crystal, symmetry, case, theory, remark, result
"AlN(0001), with three F for every four top Al atoms", -, "surface F atom (bonded to Al, and to Ga of the adsorbate; 0.1 Å below the adsorbate-free surface's top heavy atom) beside intact adsorbed GaMe3, coverage 1.00 per nm²", r²SCAN+rVV10, "the slab has an unscreened polarization field; at best metastable, as a reacted form is lower; a bond of the surface opens", F-Al bond distance 1.72 angstrom; length of the F-Ga bond to the adsorbed species 1.97 angstrom
beta-Si3N4, -, "C–Hf defect pair (CSi–HfSi), charge +1, spin 1/2, about C1 symmetry, nucleus: N with 2 Si at 1.73 Å, with the most spin", r²SCAN on HSE06 geometries, -, CQ(¹⁴N) 4.69 MHz; Voronoi spin population of the atom 0.729 electrons
"BP:Mg (F-43m, [Mg] = 1.3×10²¹ cm⁻³, 3.12% of the B sublattice)", -, "neutral dopants arranged periodically, fixed undoped r2SCAN cell, without spin-orbit interaction", TASK on r²SCAN geometries, not checked against measurements, Fermi level position below the valence band maximum of the undoped host at the same hole concentration with a jellium background 0.404 eV
reaction Mo(NH2)Cp2* + H* → Mo(NH2)(Cp)* + CpH* on Mo/N-terminated β-Mo2N(001), -, -, rev-vdW-DF2, "this method missed its lab check; an adsorbate's ring lies on the surface, and has nearly left its metal; only an estimate, as no saddle converged", transition-state energy relative to the separately adsorbed reactants 1.93 eV
amorphous ternary oxide containing indium and gallium in a mole ratio of 2 to 1, -, "O atom (bonded to 2 In and 1 Ga; 2.63 Å from the defect) at an O vacancy holding one H (charge -1; as H on metal; the missing O was bonded to 4 In; nearest metals In at 2.0 Å, In at 2.2 Å, In at 2.4 Å, In at 2.6 Å and Ga at 3.4 Å)", HSE06 on r²SCAN geometries, "such values missed their lab check; a learned potential made the glass; it may ionize in a larger cell; metals trap two of the electrons, and in HSE06 such forms are almost never as stable as charge +1; includes a lasting rearrangement of the glass", ¹⁷O C_Q 4.75 MHz
zircon-type HfSiO4, -, "P–Ti defect pair (PSi–TiHf), charge 0, spin 1/2, about C2v symmetry, nucleus: Ti with 8 O at 2.08 to 2.63 Å, part of the defect and with the most spin", HSE, "transition-metal guests' couplings missed their lab check; much of the isotropic part may be the PAW potential's error; the orbital term is left out, and may be large", isotropic part of the ⁴⁷Ti hyperfine tensor 49.3 MHz
B1 MgO, -, "Rh at the Mg position (RhMg), charge -1, spin 1, about Oh symmetry, nucleus: Rh with 6 O at 2.28 Å, part of the defect and with the most spin", PBEsol on HSE06 geometries, "transition-metal guests' couplings missed their lab check; the orbital term is left out, and may be large", A_iso(¹⁰³Rh) 42.9 MHz; anisotropic ¹⁰³Rh hyperfine constant b (A∥ = a + 2b) 0.00 MHz
InGaZnO4 (IGZO), "P2/m, No. 10", "technetium on the gallium site, Ga and Zn ordered in rows, charge 0, spin 2, about Cs symmetry, nucleus: Zn with 4 O at 1.97 to 2.03 Å, 3.14 Å from the atom with the most spin, mean of 2 alike", HSE, -, zinc-67 nuclear quadrupole coupling constant (NQCC) 9.76 MHz; EFG asymmetry (Vxx − Vyy)/Vzz 0.75; Voronoi spin population of the atom 0.004 electrons; s-projected spin magnetization within the atom's PAW sphere 0.002 electrons; d-orbital spin population in the atom's PAW sphere 0.001 electrons
amorphous ternary oxide containing gallium and zinc in a mole ratio of 2 to 1, -, "O atom (bonded to 2 Ga and 1 Zn; 2.98 Å from the defect) at interstitial H (charge -1; as H on metal; nearest metals Ga at 1.6 Å, Zn at 1.8 Å, Ga at 2.9 Å, Ga at 3.2 Å and Zn at 3.2 Å)", r²SCAN, "not checked against measurements; a learned potential made the glass; usually not the lowest form at this charge; without the cell's charged background, about 0.2 eV higher per unit of positive charge; with the core hole its sign may differ", initial-state O 1s core-level binding energy shift relative to the O average in the defect-free film 0.11 eV; initial-state O 1s core-level binding energy shift relative to the same atom in the defect-free structure -0.23 eV
the reaction NH2* → NH* + H* on Ru/Si-terminated CsCl-type RuSi(110) precovered with 14.4 Si per nm², -, 0.97 nm² cell, rev-vdW-DF2, this method missed its lab check on clean surfaces' barriers; the surface itself rearranges, activation energy (Ea) relative to the adsorbed reactant state 0.63 eV; reverse Ea relative to isolated adsorbed products 0.92 eV
reactant complex of the gas-phase reaction Al(CH3CH(CH3)O)(CH3)2 + Si(OH)3(Si(OH)3) → Al(CH3CH(CH3)O)(Si(OH)3)(CH3) + Si(OH)3(CH3), -, "singlet; second reactant: a molecular model of an oxygen vacancy, which is an Si-Si bond; surface modeled: silica", ωB97X-D3(BJ), -, "entropy minus the summed entropies of the isolated reactants, all at 1 bar and 298 K -226.6 J/(mol K); aluminum–oxygen interatomic distance for the additional bond joining the reactants 1.95 angstrom; Mayer bond order of the extra aluminum–oxygen bond connecting the two reactant fragments 0.55; Σq_Hirshfeld (atoms of reactant 1) -0.12 e"
Al2O3/GaAs(001) stack (As-terminated substrate), -, As atom (bonded to 2 Ga at 2.39 to 2.48 Å and 1 Al at 2.56 Å; 4.8 Å from the defect's centre; 0.7 Å into the GaAs from the interface) at an As dangling bond (backed by two Ga and one Al) (charge -1; 0.7 Å into the GaAs from the interface) in a stack, HSE06 ΔSCF, atoms' shifts narrowly missed their lab check; one small model of the interface, As 3d core-level shift relative to the same atom in the defect-free structure -0.21 eV
tetragonal SrTiO3, -, "Al at the Ti position (AlTi), N↑ − N↓ equivalent to 1 μB at q = 0 and 0 μB at q = -1", HISS, "one charge is never the lowest (negative U); depends on the cell's size; may include a distortion of the host itself; such barriers missed their lab check, and real ones can be far lower", "classical electron-capture energy barrier from the crossing of the configuration-coordinate curves, initial charge 0 0.81 eV"
bare Mo(110) surface, -, "band of the wag of H bonded to Mo and Si (mixed with the motion of the slab's own bonds; one mode per cell) at the reacting site after the step Si2H6 → SiH3* + SiH3*, slab model with a cell area of 1.1 nm²", r²SCAN+rVV10, the product may have lower forms, fraction of the band's vibrational character from the assigned motion 73 %
gaseous GeMeCl2, -, name: dichloro(methyl)germanium, G0W0@ωB97X-D3(BJ)//ωB97X-D3(BJ), not checked against measurements, "BE of occupied level 13 (levels counted from the highest, degeneracies grouped) 23.3 eV; BE of occupied level 14 (levels counted from the highest, degeneracies grouped) 24.7 eV; BE of occupied level 15 (levels counted from the highest, degeneracies grouped) 25.4 eV"
gas-phase ion-pair formation e⁻ + SnMe3(NiPr2) → SnMe2(NiPr2)⁺ + CH3⁻ + e⁻, -, -, r²SCAN-D4//ωB97X-D3(BJ), not checked against measurements, thermochemical onset at 0 K 8.48 eV
reaction of ScBrF2 with HF to form ScF3 and HBr in the gas phase, -, -, ωB97X-D3(BJ), -, "ΔSr(T = 298 K, P = 1 bar) -5.5 J/(mol K); reaction zero-point energy change ΔE_ZPE -6.0 kJ mol⁻¹"
adsorbate-free 4H-SiC(11-20) surface, -, "C atom (bonded to 3 H and Si; one of 3 alike) of intact adsorbed SiMe3Cl, surface coverage 0.93 nm⁻²", PBEsol ΔSCF on r²SCAN+rVV10 geometries, "not checked against measurements; at best metastable, as a reacted form is lower", C 1s CLS (ref.: C bonded to 3 H and 1 Si in gas-phase TMSCl) -0.03 eV
amorphous In-Zn oxide (In:Zn = 5:1), -, "O atom (of a hydroxyl; neighbours In at 2.27 Å (which has 5 O), In at 2.39 Å (6 O), In at 2.43 Å (6 O); H at 0.976 Å; 0.98 Å from the defect) at interstitial H (charge +1; as a hydroxyl; nearest metals In at 2.4 Å, In at 2.5 Å, In at 2.6 Å, In at 2.8 Å and In at 3.3 Å), 1 eV broadening, energy scale calibrated to ZnO's measured peak", r²SCAN with half a core hole, not checked against measurements; a learned potential made the glass, O K-edge absorption cross section at the 1st of 2 peaks 0.77 Mb; cross section at the 2nd of 2 maxima in the O K-edge NEXAFS 1.33 Mb
Cu2Al3, "P-3m1, trigonal", "freestanding 2 nm (0001) film, atomic layers: 20, termination: Al on Cu (both surfaces), as-cut outer layer spacing: 0.95 Å", RPBE on rescaled r²SCAN geometries, "this method missed its lab check on elements' work functions; run without spin, though it may be magnetic", Φ 4.26 eV
W, "Pm-3n, cubic", "Sb diffusing by the vacancy mechanism, occupying the W lattice site, associated with a missing W atom", optB86b-vdW on r²SCAN geometries, not checked against measurements, "barrier to long-range 3D migration 3.46 eV; highest saddle-point energy for solute jumps, relative to the most stable solute–vacancy pair 1.33 eV; solute–vacancy binding energy (positive = attractive) 1.19 eV"
dissociation of adsorbed Si2Cl6 into adsorbed SiCl2SiCl3 and Cl on CO-precovered Ni/Si-terminated NiSi(111) (6.9 CO/nm²), -, periodic surface cell of 1.16 square nanometres, rev-vdW-DF2, "this method missed its lab check on clean surfaces' barriers; the surface itself rearranges; the barrier may be too low, as DFT didn't follow the whole path", "activation energy (Ea) relative to the adsorbed reactant state 1.58 eV; apparent activation barrier, referenced to the gas-phase reactant 1.01 eV"
"bare Ge(100), with buckled dimers (p(2×2))", -, "surface Ge atom (bonded to 3 Ge, and to Cl of the adsorbate; 0.6 Å below the adsorbate-free surface's top heavy atom; one of 2 alike) beside the adsorbed product of the step TiCl4 → TiCl3* + Cl*, coverage 0.78 per nm²", r²SCAN on r²SCAN+rVV10 geometries, the product may have lower forms, "ground-state q_Bader(Ge) 0.44 e; final-state partial charge on Ge from Bader analysis, including the charge of the core hole 0.19 e; CLS_max − CLS_min for Ge 3d5/2 over like atoms (initial state) 0.19 eV"
OH-terminated α-cristobalite SiO2(101) with 4.9 OH nm⁻² as single silanols, -, "reaction O-Ti(OEt)3* + H → O-Ti(OEt)2* + EtOH (ligand's removal by a hydrogen atom; following O-H* + Ti(OEt)4 → O-Ti(OEt)3* + EtOH; the grafted Ti is bonded to one O of the surface), computational cell spanning 1.63 nm^2", HSE06-D3(BJ)//r²SCAN+rVV10, not checked against measurements, energy barrier relative to the adsorbed reactants 0.24 eV; relative energy of the TS (separated reactants = 0) 0.25 eV; reverse barrier height measured from the adsorbed product state 1.45 eV; overall energy barrier including desorption (largest rise from any state to a subsequent one) 0.70 eV
product adduct in the gas-phase ligand-exchange reaction of RuOF4 with AlH(CH3)2 to give RuH(O)F3 and Al(CH3)2F, -, S = 0, PBE0-D3(BJ)//ωB97X-D3(BJ), not checked against measurements, relative enthalpy ΔH at 298 K (isolated reactants taken as zero) -331.3 kJ mol⁻¹
amorphous In-Ga-Zn oxide (In:Ga:Zn = 2:3:1), -, "In atom (neighbours O at 2.06, 2.19, 2.21 and 2.39 Å; H at 1.77 Å; nearest metal Zn at 3.18 Å; 1.72 Å from the defect) at an O vacancy holding one H (charge +1; as H on metal; the missing O was bonded to 1 In, 1 Ga and 1 Zn; nearest metals In at 1.7 Å, Zn at 2.1 Å, Ga at 2.4 Å, In at 3.2 Å and In at 3.4 Å)", HSE06 ΔSCF on r²SCAN geometries, "not checked against measurements; a learned potential made the glass; includes a lasting rearrangement of the glass; without the cell's charged background, about 0.2 eV higher per unit of positive charge", ΔBE(In 3d) relative to the In mean in the defect-free film 0.35 eV
"Re_Hf-doped HfS2 (P-3m1) at 4.17% site fraction, 6.2×10²⁰ Re/cm³", -, "neutral dopants periodically arranged in the layered bulk, cell fixed to the undoped r2SCAN+rVV10 one, spin-orbit interaction omitted", LAK on r²SCAN+rVV10 geometries, not checked against measurements, "doped-to-undoped conduction band velocity ratio at the filling level for one electron per dopant, corrected for supercell band folding 0.93; unfolded conduction band (CB) weight at the Fermi level for an electron density equal to the dopant density 77 %; rhenium admixture in the conduction band at the level reached if each dopant gave one electron 12 %; projected weight of the undoped conduction band on the atom to be replaced, at the level one electron per dopant would reach 3.4 %"
TaSi2, "P6222, hexagonal", "C at a vacancy trap on the Ta sublattice, nearest neighbors of C: 4 Si", r²SCAN+rVV10 on rescaled r²SCAN geometries, not checked against measurements, "interstitial C–vacancy binding energy without zero-point correction (positive = attractive) 1.08 eV; vacancy trap binding energy for the carbon interstitial (attraction positive, r2SCAN ZPVE included) 1.11 eV"
NbSi2, "P6222, hexagonal", "Ga impurity, element-rich limits at μi = μi(pure element) or where a vacancy formation energy reaches zero, other compounds neglected", optB86b-vdW on r²SCAN geometries, not checked against measurements, "equilibrium interstitial diffusion activation energy Q in the Nb-rich limit, measured from its lowest-energy site 4.48 eV; equilibrium interstitial diffusion activation energy Q in the Si-rich limit, measured from its lowest-energy site 3.68 eV"
adsorbed SiHI2 on Si-terminated Mo3Si(110) carrying 7.4 pre-adsorbed Br per nm², -, periodic surface cell of 1.35 square nanometres, optB88-vdW//rev-vdW-DF2, "the same calculation in rev-vdW-DF2 missed its lab check on clean surfaces; the layer rearranges into a higher form than its reference, and a lower one may exist; an adsorbed state may be short-lived", "formation energy E_f with respect to gaseous HI, SiH4 and H2 -0.92 eV; E_ads − E_ads(clean surface), positive if weaker 2.40 eV"
decomposition of Al(C2H5)(CH3)* to Al(CH3)* + C2H5* on D0₂₃-structured (I4/mmm) ZrAl3(110) with Al termination, -, -, RPBE//rev-vdW-DF2, this method puts whole depositions too far uphill, "reaction energy relative to isolated adsorbed species, without coadsorbate interactions -0.27 eV"
N(CH3)4⁺-assisted Ge–Si cleavage by aqueous OH⁻ in the Ge(SiH3)3-SiH3 model of SiGe, -, "extra explicit H2O: 3, etchant: 1 mol/L, preassociated, pathway: direct, no adduct", LC-ωPBE-D3(BJ)/SMD//B3LYP-D4, this method missed its lab check; ωB97M-V's barriers for Ge and SiGe are far above those from measured etch rates, "overall free-energy barrier ΔG‡ (25 °C, largest climb from the reactants or any earlier minimum) 137.3 kJ mol⁻¹; common logarithm of the transition-state theory (TST) rate per bond per second with 1 molar pre-associated etchant at 25 °C -11.3"